Computed values

Within r2SCAN, the (001) tetragonal Ra2GeO4 surface (space group No. 139) (13.3-Å-thick slab) is found to have an ionisation energy of 2.81 eV.

Cu2ReCo3Si3 (space group Amm2) was studied in SCAN+rVV10 (remark: doubtful: it includes the strain energy of another functional's geometry), where its formation energy per atom equals -0.22 eV per atom.

the (110) cubic Fr2TlAlF6 surface (space group No. 225) (9.6-Å-thick slab) was studied in HSE06, where its surface energy per unit area equals 0.26 J/m^2.

Within r2SCAN, Sn at the vanadium position in CsCl-type VRu (substitution level 1/16) (remark: doubtful) is found to have a density of states within about 0.4 eV of the Fermi energy of 1.408 states/eV per atom.

Within SevenNet-0 (machine-learned potential), hexagonal Sc6RhAs2 (space group No. 189) is found to have a lowest Γ-point phonon frequency excluding acoustic modes (imaginary reported as negative) of 72.37 cm-1.

Within PBEsol, a (110) slab of Ti2FeIn (thickness t ≈ 8 Å (ordered-cell indices), Al substitution at the outermost In sites) is found to have a density of states within about 0.2 eV of the Fermi energy of 0.975 states/eV per atom.

monoclinic CaYIrZn (space group No. 5) was studied in PBEsol, where its volume per atom equals 22.2 Å3/atom.

Within HSE06, In substituting for Ca in a sheet of CaTlBr3 (1 in 6) is found to have a unit cell dimension a of 4.322 angstrom, a b-axis length of 12.04 angstrom, an out-of-plane distance between the outermost atoms of 4.135 angstrom, an average distance from the dopant site to its 6 nearest neighbors of 2.933 angstrom and a per-atom area change ΔA/A_0 of -0.087 %.

A neutral Mo vacancy in tetragonal V2MoFe (space group No. 123) (relative to the pure elements, supercell of 32 atoms) was studied in HSE06 (remark: doubtful: it includes the strain energy of another functional's geometry), where its defect formation enthalpy ΔH_f equals 3.11 eV.

Within PBEsol, S at the O position (3-fold site) in rhombohedral TmC3O6H3 (space group No. 160) (dopant: S, 16.7%) is found to have a density of states within about 0.4 eV of the Fermi energy of 0.461 states/eV per atom, a spin polarisation near the Fermi level of -84.49 %, a total spin magnetic moment of the cell of 2 μB and a maximum site-projected spin moment of 1.740 μB.

Ta substituting for In in zinc-blende InP (space group F-43m) (1 in 16) was studied in HSE06 (remark: doubtful: it includes the strain energy of another functional's geometry), where its ΔE_sub equals 1.45 eV.

Within HSE06, a neutral In vacancy (site 4 of 5) in In5Al3Sb8 (space group Cm) (48-atom cell) (remark: doubtful) is found to have a total spin magnetic moment of the cell of 1 μB.

Lu at the Mg position (2-fold site) in monoclinic MgB7 (magnesium heptaboride) (space group No. 12) (substitution level 1/8) was studied in PET-OMat-S+D3(BJ) (machine-learned potential), where its ΔE_sub equals -1.77 eV.

A neutral native Cl interstitial in trigonal TlHgInCl6 (space group No. 149) (relative to the pure elements, supercell of 27 atoms) was studied in AM05 (remark: doubtful: it includes the strain energy of another functional's geometry), where its defect formation enthalpy ΔH_f equals 1.11 eV.

Within HSE06, the (010) orthorhombic LaNiAu2 surface (space group No. 63) (14.6-Å-thick slab) is found to have an electron work function of 2.59 eV.

the (001) monoclinic MgMnF4 surface (space group No. 15) (7.3-Å-thick slab) was studied in PBEsol, where its ionisation energy equals 5.69 eV.